Simulation summary

compound	symmetry	theory	electronic density of states at the Fermi level N(EF) [per eV per atom]
Sr2PdAgIn4	Amm2	r2SCAN	0.38
Ca3RhC4	C2/m	r2SCAN	0.20